First-principles data

Within HSE06, a molybdenum–aluminum defect pair (Mo_{In}–Al_{In}) in bixbyite In2O3 (Ia-3, no. 206) (charge +2, spin 1/2, on the In site with 6 O at a mean 2.18 Å and the In site with 6 O at a mean 2.19 Å, about C1 symmetry, nucleus: Mo with 6 O at 1.81 to 2.24 Å, part of the defect and with the most spin) (remark: transition-metal guests' couplings missed their lab check; the orbital term is left out, and may be large) is found to have an isotropic ⁹⁵Mo hyperfine coupling a of 94.9 MHz and an axial ⁹⁵Mo hyperfine coupling b (A∥ = a + 2b) of 35.2 MHz.